Computed values

HSE06 run on monoclinic hafnia, vacancy on the hafnium sublattice next to niobium replacing hafnium (remark: Nb_Hf–v_Hf can rearrange into a lower defect; v_Hf(-4) may not be converged) finished: association energy for EF = Ev + Eg/2 (> 0 is attractive) = 1.41 eV
HSE06 run on monoclinic zirconium dioxide, titanium replacing zirconium next to silicon replacing zirconium (remark: some electrons of Si_Zr–Ti_Zr(-3) may be the host's own; some electrons of Si_Zr(-2) may be the host's own) finished: association energy for n-type limit, EF = Ec (> 0 is attractive) = -0.16 eV